Calculated properties

H-type lanthanum disilicate (space group P-1), +1.6% strain along the [010] axis, no transverse cell relaxation | DD-RSH-CAM | calculated band gap: 8.53 eV
Bi2SbS4 (space group Imma) | r2SCAN | density: 5.960 g/cm³ | mean distance to the nearest neighbour: 2.805 Å | lattice constant a: 7.906 Å | lattice constant b: 11.14 Å | lattice constant c: 8.453 Å | mean distance from the S site to its first shell of neighbours: 2.847 Å